DFT results

| Compound | System | Functional | Remark | Fermi contact hyperfine parameter a of ¹¹⁵In [MHz] | b(¹¹⁵In) (A∥ = a + 2b) [MHz] |
|---|---|---|---|---|---|
| bixbyite diindium trioxide | zinc-tin pair (Zn(In)–Sn(In)), charge +1, spin 1/2, on the In site with 6 O at a mean 2.19 Å and the In site with 6 O at a mean 2.19 Å, about C1 symmetry, nucleus: In with 6 O at 2.12 to 2.29 Å, 4.79 Å from the atom with the most spin | PBEsol on HSE06 geometries | a lower, rearranged state exists; the isotropic part lacks core polarization | -62.1 | 2.78 |